wurtzite CdS, space group P6₃mc (No. 186), doped with Ga at 2.78% of the Cd sites (5.5×10^20 cm^-3), regular array of uncharged dopant atoms, r2SCAN+rVV10-optimized cell of the undoped host, spin-orbit effects omitted
functional: TASK on r²SCAN geometries
remark: the same calculation in HSE06 missed its lab check
optical effective mass along c (undoped host with as many electrons in rigid bands): 0.366 m_e
optical effective mass perpendicular to c (undoped host with as many electrons in rigid bands): 0.413 m_e

W [Im-3m], Au migration by the vacancy mechanism, path: the lowest for long-range travel, on W's site, paired with a vacancy of W
functional: RPBE
remark: the same calculation in PBEsol missed its lab check
migration volume (positive if pressure raises the barrier): 1.2 Å³
slope of the migration barrier with tensile biaxial strain in the (110) plane (minimum over orientations): -79 meV/%
slope of the migration barrier with tensile biaxial strain in the (110) plane (maximum over orientations): 51 meV/%
slope of the migration barrier with tensile strain under uniaxial stress along [100] (minimum over orientations): -17 meV/%
slope of the migration barrier with tensile strain under uniaxial stress along [100] (maximum over orientations): 6 meV/%

hydroxylated monoclinic HfO2(-111), with 2.3 terminal OH and 2.3 bridging OH per nm², then modified (OH replaced by Br: 3.1 per nm²), recoil ejection of Br from the surface, kick along the outward normal to the Br atom, which has 2 Br-Hf bonds to the surface and lies 0.29 Å below the highest atom, 1.31 nm² cell at 0 K
functional: r²SCAN molecular dynamics
remark: not checked against measurements; it probably comes clear as an ion, and the cost of making it neutral is counted; from the kinematics of one elastic head-on hit from behind, so not a sputtering threshold
minimum He ion energy to give the threshold recoil: 33.1 eV
minimum Ne ion energy to give the threshold recoil: 9.34 eV
minimum Ar ion energy to give the threshold recoil: 6.77 eV
minimum Kr ion energy to give the threshold recoil: 6.02 eV
minimum Xe ion energy to give the threshold recoil: 6.39 eV
minimum electron energy to give the threshold recoil: 185 keV

Ge-doped antipolar orthorhombic Pbca Hf0.25Zr0.75O2 with 3.12% of the cation sites occupied by Ge, relaxed lattice parameters and positions (zero stress), one Zr24Hf7GeO64 SQS, no configurational averaging
functional: HSE06 on r²SCAN+rVV10 geometries
remark: not checked against measurements
energy relative to the polar Pca21 phase: 8.8 meV per formula unit

the gas-phase dissociative ionization e⁻ + W(vtms)(CO)4 → W(CO)4 + SiMe3(vinyl)⁺ + 2 e⁻, vtms: vinyltrimethylsilane
functional: B2GP-PLYP-D3(BJ)//ωB97X-D3(BJ)
remark: not checked against measurements
thermochemical threshold energy at 0 K: 11.39 eV

the aqueous oxidation of the Si-Si bond of SiHF2-SiH3 (a cluster model of silicon) by H2O2 with HCl, 3 further explicit waters, etchant at 1 mol/L, its parts already together, multistep oxidation
functional: ωB97M-V/SMD//B3LYP-D4
remark: this method missed its lab check; the change with temperature is unreliable
Gibbs energy barrier at 80 °C (largest rise from the reactants or any minimum reached first): 87.2 kJ/mol
log10 of the Eyring rate per bond in s⁻¹ (80 °C, 1 mol/L of preassociated etchant): 0.0

Ge self-diffusion in bulk diamond-cubic Ge, charge state 0
functional: DFT (PBEsol)
remark: not checked against measurements
formation energy of the Ge vacancy: 2.36 eV
formation energy of the Ge self-interstitial: 2.99 eV

zinc-blende CdTe, complex of an In atom occupying a Cd lattice site and interstitial H, charge 0, C3v symmetry, local vibrational mode: the 3rd highest of 3, mostly of atoms other than the defect's H, 2-fold degenerate
functional: HSE06 at r²SCAN's lattice
remark: may lie within the host's longitudinal optical band
harmonic wavenumber (64-site cell, one k-point): 170 cm-1

one scandium atom on free-standing graphene with a six-atom hole (one ring) whose 6 rim atoms each carry one fluorine atom
functional: RPBE on r²SCAN+rVV10 geometries
remark: not checked against measurements; a trap on the path costs more to leave; leaving the opening costs more
barrier to pass through the sheet from where it lands: 0.23 eV

transition state of the gas-phase abstraction Pt(acac)2 + O → Pt(CH3C(O)CHC(CH2)O)(acac) + OH, triplet path; acac: acetylacetonate
functional: ωB97X-D3(BJ)
magnitude of the imaginary frequency: 1594 cm-1
total Hirshfeld charge on the first reactant's atoms: 0.13 e
net spin population on the first reactant's atoms: 0.52

wurtzite GaN [P63mc], Al on Ga's site next to Cd on Ga's site, charge 0, spin 1/2, about Cs symmetry, nucleus: Cd with 4 N at 2.14 to 2.26 Å, part of the defect, 2.26 Å from the atom with the most spin
functional: DD-PBE0 on HSE06 geometries
remark: the isotropic part lacks core polarization
isotropic ¹¹¹Cd hyperfine coupling a: 365 MHz
axial ¹¹¹Cd hyperfine coupling b (A∥ = a + 2b): -44.5 MHz

bare Pt(111), Cl atom (in BCl2; bonded to B) of the adsorbed product of the step BCl3 → BCl2* + Cl*, coverage 0.94 per nm²
functional: PBEsol ΔSCF on r²SCAN+rVV10 geometries
remark: its lab check passed, but had no case like this; the program warned about the relaxation's electronic state; the product may have lower forms
core-level Cl 2p3/2 binding energy (from the Fermi level, calibrated to one measured line): 198.39 eV

Al on In's site near the interface of amorphous Al2O3 on amorphous In3GaZn2O8, 0.7 Å into the amorphous In3GaZn2O8 from interface 1, at a site bonded to 5 O, Fermi level at the VBM of amorphous In3GaZn2O8, against fcc Al and tetragonal In
functional: HISS
remark: one site in one model; a hybrid's energy for a metal is a doubtful reference; not checked against measurements
formation energy (charge 0): -3.81 eV

a-InZnO (In:Zn = 1:2), O atom (bonded to 1 In and 3 Zn; 3.29 Å from the defect) at an O vacancy (charge 0; the missing O was bonded to 1 In and 3 Zn; nearest metals Zn at 1.5 Å, Zn at 1.7 Å, Zn at 1.8 Å, In at 2.8 Å and In at 2.9 Å)
functional: r2SCAN meta-GGA
remark: such values missed their lab check; a learned potential made the glass
quadrupole coupling C_Q of ¹⁷O: -3.33 MHz
field-gradient asymmetry η: 0.79

cubic diamond (C), substitutional Zn, charge 0, spin 1, about C2v symmetry, nucleus: C with 3 C at 1.48 to 1.51 Å and 1 Zn at 1.78 Å, 2.94 Å from the atom with the most spin, mean of 2 alike
functional: HSE06 hybrid DFT
principal ¹³C hyperfine value (smallest in size): 0.18 MHz
principal ¹³C hyperfine value (middle in size): 1.08 MHz
principal ¹³C hyperfine value (largest in size): 25.3 MHz
core-polarization part of the isotropic ¹³C hyperfine coupling: -9.76 MHz

polar orthorhombic (Pca21) ZrO2 with In on 6.25% of the cation sites and compensating vacancies on 1.56% of the O sites, (001) film at 0% biaxial strain, one quasi-random Zr30In2O63 cell
functional: r²SCAN+rVV10
remark: not checked against measurements
computed band gap (counting any defect levels): 3.85 eV

gaseous IrCp(PH3), name: (cyclopentadienyl)(phosphine)iridium
functional: binary-encounter-Bethe (BEB) theory on G0W0 levels//ωB97X-D3(BJ)
remark: not checked against measurements
electron-impact ionization rate coefficient (Maxwellian electrons, kT = 2 eV): 2.6e-15 m³/s
electron-impact ionization rate coefficient (Maxwellian electrons, kT = 3 eV): 1.3e-14 m³/s
electron-impact ionization rate coefficient (Maxwellian electrons, kT = 5 eV): 5.8e-14 m³/s
electron-impact ionization rate coefficient (Maxwellian electrons, kT = 10 eV): 2.3e-13 m³/s

otherwise clean InN(10-10) surface, reaction Ga(CH3)2* + H* → GaCH3* + CH4(g) (elimination from an adsorbed fragment; the group's CH3 leaves with the other site's H) at two bonded surface atoms (In-H and N-Ga(CH3)2), surface cell area 1.61 nm²
functional: rev-vdW-DF2//r²SCAN+rVV10
remark: not checked against measurements; a carrier lies partly on the slab's underside; the surface rearranged as it relaxed
reaction energy (to the separated products): -0.02 eV
reaction energy (to the adsorbed products, before desorption): -0.19 eV
desorption energy of the gaseous product: 0.17 eV

2H-MoSe2, interstitial Fe, Δμ_i = 0 for all elements, relative to the elemental phases
functional: rev-vdW-DF2 with HSE06 band edges
remark: a lower state may be missing; not checked against measurements
formation energy with Fermi level in mid gap: 2.33 eV
most stable charge with Fermi level in mid gap: 0.00 e

HfN [Fm-3m], free-standing 1.12 nm thick (110) film, 7 atomic layers, 300 K, current along [1-10]
functional: RPBE on rescaled r²SCAN geometries
remark: not checked against measurements
ballistic conductance per width: 11.7 G₀/nm
ballistic conductance per cross-sectional area: 0.802 ×10¹⁵ S/m²
ratio to the bulk's ballistic conductance per area: 0.709
ratio to the bulk's conductivity (at the same constant relaxation time): 0.440
share of the ballistic conductance in the majority spin channel: 58 %

α-quartz SiO2, Tc atom occupying a Si lattice site, M_tot = 4 μ_B at q = -1, M_tot = 3 μ_B at q = -2
functional: HISS
mass-weighted displacement ΔQ between the charge states (-1/-2): 3.30 amu^½ Å
largest displacement of an atom between the charge states (-1/-2): 0.36 Å

bare AlN(10-10) surface with no adsorbates, band of the antisymmetric Al-N stretch of N bonded to three Al and Si (mixed with the Si-C stretch of CH3 bonded to Al and Si; the lower in wavenumber of 2 such; one mode per cell) at the reacting site after the step SiMe3(NMe2) → SiMe3* + NMe2*, 0.9 nm² supercell
functional: DFT (PBEsol)
remark: the product may have lower forms
mean length of the stretching bonds: 1.950 Å

free-standing (100) slab of polar orthorhombic (Pca21) HfO2 with 6 cation layers, polar axis c, 1×2 cell, bare, doped with 1 Ta for Hf and 1 N for O per 51 Å² cell, dopants in the middle layers
functional: r²SCAN+rVV10
remark: not checked against measurements; the doped film is only metastable
shortest distance from Ta to N: 1.94 Å
mean change in the bond vectors far from the dopants: 0.03 Å

gaseous Zn(C2H5)(OH)
functional: ωB97X-D3(BJ)
dipole moment: 1.87 D